{"compound": "Sn on Zn's site near the interface of amorphous Al2O3 on ZnO(11-20)", "system": "2.3 Å into the ZnO from interface 1", "method": "DFT (r2SCAN)", "remark": "one site in one model; shallow levels aren't counted", "sole stable charge state within the ZnO band gap [e]": 2}